Calculated properties

clean (001)-oriented monoclinic HfO2 surface, surface Hf atom (bonded to 5 O, and to O of the adsorbate; 0.8 Å below the adsorbate-free surface's top heavy atom) beside intact adsorbed H2O, coverage 0.95 per nm²
functional: PBEsol ΔSCF on r2SCAN+rVV10 geometries
remark: its lab check passed, but had no case like this; the surface is metastable, as it has a lower form; at best metastable, as a reacted form is lower; less sure for a transition metal in a compound
EB(Hf 4f7/2) − EB(substrate Hf 4f7/2): 0.15 eV

second transition state in the aqueous cleavage of the Si-O bond of Si(OH)3-OPO(OH)2 (a cluster model of phosphosilicate glass) by H2F3⁻, 3 further explicit waters, etchant at 1 mol/L, associative path; at this point: 2 H transfers
functional: ωB97M-V/SMD//B3LYP-D4
WBI(Si–O_leaving): 0.59
IAO atomic charge at the Si centre: 1.92 e
IAO partial charge of the leaving oxygen atom: -0.98 e

hydroxylated m-ZrO2(-111) with 4.5 bridging OH/nm², band of the Hf-O stretch of O bonded to Hf and Zr (one mode per cell) at the reacting site after the step O-HfCl3* + H2O → O-HfCl2(OH)* + HCl (earlier: HfCl4 binds at O-H and loses Cl as HCl), 1.3 nm² cell
functional: DFT (PBEsol)
remark: the product may have lower forms
mean bond length ⟨r⟩ of the stretching bonds: 1.919 angstrom

the second transition state in the aqueous cleavage of the Ti-N bond of TiF3-NHTi(OH)3 (a cluster model of the oxidised surface of a nitride of Ti) by HO2⁻ (keeping its O-O bond), 3 further explicit waters, etchant at 1 mol/L, a path on which the metal first binds the new group; at this point: H transfer
functional: ωB97M-V/SMD//B3LYP-D4
WBI(Ti–N_leaving): 0.42
IAO atomic charge at the Ti centre: 1.56 e
IAO partial charge of the leaving nitrogen atom: -0.95 e

wurtzite aluminium nitride [P6_3mc], Ni substituting for Al, charge +1, spin 1, about C3v symmetry, nucleus: Ni with 4 N at 1.89 to 1.93 Å, part of the defect and with the most spin
functional: r2SCAN on HSE06 geometries
remark: not checked against measurements; may be spin-contaminated
NQCC of ⁶¹Ni: 33.1 MHz

hydroxylated hexagonal La2O3(0001) with a surface OH concentration of 10.0 × 10¹⁴ cm⁻², Xe atom (no bond to the surface) of reacted XeF2 (split into Xe (with no bond to the surface) and 2 × F (on La)), coverage 0.83 per nm²
functional: r2SCAN+rVV10
remark: one of several forms of this termination; the surface is metastable, as it has a lower form; other products may be lower
height above the topmost non-hydrogen atom of the adsorbate-free surface: 2.3 angstrom

perovskite CaTiO3:Ce (1 Ce_Ti per 8 f.u.), stress-free, space group P1, pseudocubic axes a ≤ b ≤ c
functional: PBEsol on r2SCAN+rVV10 geometries
remark: this method missed its lab check
a-axis high-frequency permittivity ε∞: 5.82
clamped-ion permittivity along the b axis: 5.77
optical permittivity ε∞ along c: 5.73

Rh(100) + 0.9 I/nm² (adsorbed on the bare surface), removal of one surface atom as Rh(g), 1.15 nm² cell
functional: rev-vdW-DF2//r2SCAN+rVV10
remark: not checked against measurements; an upper bound
E_rem, lowest value among the sites found, any ligands sourced from the surface: 6.81 eV

bixbyite diindium trioxide [Ia-3], Zr–F defect pair (Zr_{In}–F_{i}), charge +1, spin 1/2, on the In site with 6 O at a mean 2.19 Å, about C1 symmetry, nucleus: In with 6 O at 2.11 to 2.33 Å, 2.33 Å from the atom with the most spin
functional: r2SCAN on HSE06 geometries
remark: a lower, rearranged state exists; the isotropic part lacks core polarization
Fermi contact hyperfine parameter a of ¹¹⁵In: -41.9 MHz
b(¹¹⁵In) (A∥ = a + 2b): -1.34 MHz

Al2SiO5-covered GaN(0001), Ga dangling bond (backed by three N) with Si in place of the Ga (charge +1; spin moment 1 μB; 1.0 Å into the GaN from the interface at the Ga face (0001) of GaN; nearest its centre are Si at 0.0 Å, N at 1.8 Å and N at 1.8 Å) in a stack
functional: PBEsol on HSE06 geometries
remark: atoms' shifts narrowly missed their lab check; one small model of the interface
initial-state Ga 2p core-level shift (CLS) in binding energy due to the defect for a single atom at 3.2 Å from its centre (higher in value of 2 inequivalent sites there): 0.61 eV
change in initial-state N 1s binding energy caused by the defect at one atom 3.2 Å from its centre: 0.42 eV
change in initial-state O 1s binding energy caused by the defect at one atom 3.2 Å from its centre: 0.55 eV
change in initial-state O 1s binding energy caused by the defect at one atom 3.6 Å from its centre: 0.38 eV
change in initial-state N 1s binding energy caused by the defect at one atom 3.7 Å from its centre: 0.40 eV

amorphous In-Ga-Zn oxide (In:Ga:Zn = 1:1:2), O atom (neighbours Ga at 1.90 Å (which has 4 O), Zn at 2.20 Å (4 O), In at 2.24 Å (6 O), In at 2.25 Å (5 O)), defect-free, quenched sample 7, 1 eV broadening, energy scale calibrated to ZnO's measured peak
functional: r2SCAN with a full core hole
remark: such values missed their lab check; a learned potential made the glass
photon energy at which the O K-edge absorption cross section first reaches 0.25 Mb: 532.10 eV
E_centroid (O K-edge XAS, 528–548 eV): 538.23 eV
O K-edge XAS peak position (1st of 2 peaks): 533.4 eV
hν at the 2nd of 2 O K-edge absorption maxima: 542.1 eV

Ta2N [P-31m], S migration by the interstitial mechanism, at rest S takes a site of N and pushes that atom out, in the fastest direction, within the (001) plane
functional: r2SCAN+rVV10 + harmonic transition-state theory on rescaled r2SCAN geometries and vibrations
remark: not checked against measurements; the lowest interstitial has a host atom off its site, which may take a high barrier to reach; in the undisturbed crystal it would dissolve less, bind to vacancies more strongly and perhaps move faster; one saddle of the network is mostly a move of host atoms, with an assumed prefactor; most of the impurity would be trapped at vacancies, so a measured diffusivity would be lower; reaching this path from the most stable site may cost more
log10 diffusivity (m²/s, T = 100 °C): -29.4
log10 diffusivity (m²/s, T = 400 °C): -19.1
log10 diffusivity (m²/s, T = 800 °C): -14.4
apparent activation energy of the diffusion coefficient at 400 °C: 1.71 eV
log₁₀[D₀/(m² s⁻¹)] at 400 °C: -6.4

α-quartz SiO2 [P3221], C on O's site next to interstitial K, charge +1, spin 1, about C1 symmetry, nucleus: K with 6 O at 2.43 to 2.85 Å and 1 C at 2.75 Å, part of the defect, 2.75 Å from the atom with the most spin
functional: r2SCAN on HSE06 geometries
remark: the isotropic part lacks core polarization
isotropic hyperfine constant a_iso of potassium-39: 6.81 MHz
anisotropic ³⁹K hyperfine constant b (A∥ = a + 2b): 1.12 MHz

clean (1-102) face of α-phase Al2O3, etch step *Al + *OH + HF(g) → *Al-F + H2O(g) (HF turning OH into H2O; once the site has reacted with 1 HF), 1.22 nm² cell
functional: HSE06-D3(BJ)//r2SCAN+rVV10
remark: not checked against measurements; a lower path may exist
activation energy from the adsorbed state: 1.09 eV
TS energy relative to isolated reactants: -0.31 eV
reverse activation barrier with respect to the adsorbed final state: 0.22 eV

F_S in free-standing puckered monolayer GeS
functional: HSE06 hybrid DFT
thermodynamically stable charge state with the Fermi level at mid-gap: 0.00 e
q_max (stable charge states): 1 e
q_min (stable charge states): -1 e

HfZrO4 (hafnium zirconate) [Pc], F–Ti defect pair (F_{O}–Ti_{Hf}), an ordered alloy, in its lowest form at each charge
functional: DD-r2SCAN
remark: its two charges lie on unlike sites or axes; not checked against measurements
(+/0) level relative to the valence band maximum: 3.67 eV
dε(+1/0)/dP, referenced to the VBM: 17 meV/GPa
pressure dependence of the (+1/0) level depth below EC, d(EC − ET)/dP: -3 meV/GPa

regular O atom near the interface of SiO2 on 4H-SiC(1-100), 2.0 Å into the amorphous SiO2 from interface 1, total charge +1, reaction: among the atoms of H in a bond of the channel, a step that breaks C-H and forms O-H
functional: r2SCAN meta-GGA
remark: one path at one site in one model; the products have a lower arrangement; not checked against measurements
ΔE_rxn: 0.29 eV

corundum-type gallium sesquioxide, Pd at an interstitial site
functional: DD-RSH-CAM
remark: a lower state may be missing; less sure for a partly filled d or f shell; the host's gap may be too wide; this method missed its lab check
(3+/2+) level relative to the valence band maximum: 2.51 eV
(3+/2+) level's depth below the conduction band minimum: 3.38 eV
(2+/+) level relative to the valence band maximum: 4.28 eV
(2+/+) level's depth below the conduction band minimum: 1.61 eV
(+/0) level relative to the valence band maximum: 4.87 eV
donor ionization energy (+/0): 1.02 eV

gaseous HfCl3(NEtMe), name: trichloro(ethylmethylamido)hafnium
functional: binary-encounter-Bethe (BEB) theory on G0W0 levels//ωB97X-D3(BJ)
remark: not checked against measurements
total ionization cross section at an incident electron energy of 10 eV: 0.0788 Å²
total ionization cross section at an incident electron energy of 12 eV: 0.443 Å²
total ionization cross section at an incident electron energy of 15 eV: 3.41 Å²
total ionization cross section at an incident electron energy of 20 eV: 9.42 Å²
total ionization cross section at an incident electron energy of 30 eV: 17.6 Å²
total ionization cross section at an incident electron energy of 50 eV: 24.0 Å²

near-interface Si dangling bond with three O back-bonds at SiO2/Si-strained Si0.75Ge0.25(110), 4.3 Å into the amorphous SiO2 from interface 2, total charge 0, reaction: Si-H → bare Si + H on a nearby anion
functional: HISS
remark: one path at one site in one model; the products have a lower arrangement; the same calculation in HSE06 missed its lab check
reverse activation energy: 0.85 eV
ΔE_rxn: 3.25 eV

fluorinated rutile GeO2 (110) facet (initially 5.6 bridging and 5.6 terminal F/nm²) at a surface uptake of 3.7 HF/nm², 1.07 nm² cell
functional: r2SCAN+rVV10
remark: a rebuilt layer, which a real surface needn't reach; sensitive to the slab's thickness
initial mean Bader charge on lifted surface Ge with 1 bonds to added F: 2.65 e
⟨q_Bader⟩ after modification, lifted surface Ge bonded to 1 added F: 2.70 e
mean length of the intact back bonds to F, O before the modification (lifted surface Ge bonded to 1 F of the added atoms): 1.872 Å
mean length of the intact back bonds to F, O after the modification (lifted surface Ge bonded to 1 F of the added atoms): 1.896 Å

amorphous In-Ga-Zn oxide (In:Ga:Zn = 1:4:1), O atom (bonded to 2 In and 1 Ga; 3.35 Å from the defect) at an O vacancy holding one H (charge -1; as H on metal; the missing O was bonded to 3 Ga; nearest metals Ga at 1.6 Å, Ga at 1.7 Å, Ga at 2.1 Å, Ga at 3.4 Å and Ga at 3.5 Å)
functional: r2SCAN meta-GGA
remark: not checked against measurements; a learned potential made the glass; metals trap two of the electrons, and in HSE06 such forms are almost never as stable as charge +1; without the cell's charged background, about 0.2 eV higher per unit of positive charge; with the core hole its sign may differ
initial-state O 1s core-level binding energy shift relative to the O average in the defect-free film: -0.47 eV
O 1s BE shift (initial state only, same atom, defective minus pristine): -0.38 eV

the reaction SiH3Cl* → SiH3* + Cl* on Si-terminated MnP-type RhSi(011) (axes b < a < c) precovered with 12.6 Si per nm², 1.58 nm² cell
functional: rev-vdW-DF2
remark: the search may have missed a lower arrangement of the layer
Si-Cl bond length in the transition state (breaking bond): 2.32 angstrom
rigid-slab imaginary frequency at the first-order saddle point, given as a positive number: 150 cm⁻¹
net QTAIM charge on the adsorbate in the transition state: -0.17 e
zero-point energy contribution to the forward activation barrier: -0.02 eV

c-[C(O)CH2CH2CHCHCH2CH2CH]* + O* → c-[C(O)CH2CH2CCHCH2CH2CH]* + OH* on Pt(111)
functional: harmonic transition-state theory on optB88-vdW//rev-vdW-DF2
remark: the same calculation in rev-vdW-DF2 missed its lab check on barriers
common logarithm of the rate constant of the forward reaction in s⁻¹ per site, at 200 °C and unit coverages: 2.6
common logarithm of the rate constant of the forward reaction in s⁻¹ per site, at 300 °C and unit coverages: 4.5
common logarithm of the rate constant of the forward reaction in s⁻¹ per site, at 400 °C and unit coverages: 5.8
log10(k_rev/s⁻¹) at 300 °C, per site at unit coverages: 4.4

GaSb (gallium(III) antimonide) [F-43m], PKA on the Sb sublattice, bonded to 4 Ga, 144-atom cell at 0 K, kicked along [1 0.08 0.09], 55° from pointing at a bonded neighbour, on a line that passes 1.6 Å from the Ga atom 4.8 Å ahead, one trajectory after a recoil of 13.1 eV
functional: r2SCAN molecular dynamics
PKA kinetic energy at t = 7.68 fs: 12.54 eV
PKA kinetic energy at t = 10.2 fs: 12.15 eV
PKA kinetic energy at t = 15.38 fs: 11.15 eV
PKA kinetic energy at t = 23.63 fs: 9.41 eV
PKA kinetic energy at t = 35.83 fs: 7.46 eV
PKA kinetic energy at t = 53.03 fs: 5.85 eV

lone Bi adatom on stepped Au(111) at the B step (triangular microfacet)
functional: transition-state theory on RPBE with r2SCAN+rVV10's prefactor
remark: the same calculation in r2SCAN+rVV10 missed its lab check on barriers
ledge-diffusion hop rate per path along the step bottom at 25 °C: 1.2e+06 s⁻¹
ledge-diffusion hop rate per path along the step bottom at 100 °C: 1.9e+07 s⁻¹
ledge-diffusion hop rate per path along the step bottom at 250 °C: 4.4e+08 s⁻¹
ledge-diffusion hop rate per path along the step bottom at 400 °C: 2.5e+09 s⁻¹

hydroxylated anatase TiO2(001), with 4.7 terminal OH per nm², Mo atom (bonded to 6 F, and to O of the surface) of intact adsorbed MoF6, coverage 0.78 per nm²
functional: HSE06 ΔSCF on r2SCAN+rVV10 geometries
remark: not checked against measurements; the real surface's full reconstruction is left out; at best metastable, as a reacted form is lower; less sure, as electrons probably drifted into a level that the hole pulls down; less sure for a transition metal in a compound
Mo 3d5/2 XPS peak shift in binding energy, referenced to Mo with 6 bonded F neighbours in MoF6 vapour: -3.23 eV

a-InGaZnO (In:Ga:Zn = 3:2:1), O atom (bonded to 3 In and 1 Ga; 3.65 Å from the defect) at interstitial H (charge -1; as H on metal; nearest metals In at 1.8 Å, In at 1.9 Å, Ga at 2.9 Å, Ga at 3.0 Å and Ga at 3.1 Å)
functional: LAK on r2SCAN geometries
remark: such values missed their lab check; a learned potential made the glass; usually not the lowest form at this charge; includes a lasting rearrangement of the glass
¹⁷O quadrupole coupling constant (C_Q): 2.00 MHz

Zn(C2H5)2 adsorbed on Ru(0001) precovered with 3.1 Me-amd per nm², 1.59 nm² cell, Me-amd: N,N'-dimethylacetamidinate
functional: r2SCAN+rVV10//rev-vdW-DF2
remark: the same calculation in rev-vdW-DF2 missed its lab check on clean surfaces
ΔE_ads (negative for stable adsorption): -1.16 eV

zinc-blende carborundum, vanadium substituting for Si, net spin 0 μB at charge +1 and 1 μB at charge 0
functional: HISS
remark: this method missed its lab check
(+/0) level relative to the valence band maximum: 1.12 eV
donor ionization energy (+/0): 1.63 eV

vapor-phase ligand metathesis of GaH(CH3)2 with BH3 giving GaH2(CH3) and BH2CH3
functional: ωB97M-V//ωB97X-D3(BJ)
remark: not checked against measurements
enthalpy of reaction at 298 K: -24.2 kJ mol⁻¹
Gibbs free energy of reaction at 100 °C and 1 bar: -30.8 kJ mol⁻¹
Gibbs free energy of reaction at 200 °C and 1 bar: -32.9 kJ mol⁻¹
Gibbs free energy of reaction at 300 °C and 1 bar: -35.0 kJ mol⁻¹
Gibbs free energy of reaction at 400 °C and 1 bar: -37.1 kJ mol⁻¹

wurtzite-structure Al0.75Sc0.25N containing 8.33 at.% magnesium and 8.33 at.% silicon relative to total cations, stress-free, one quasi-random Al28Sc12Si4Mg4N48 cell, lowest unconstrained path found for polarization reversal in 48 formula units
functional: HSE06 on r2SCAN+rVV10 geometries
theoretical band gap (at the transition state): 3.7 eV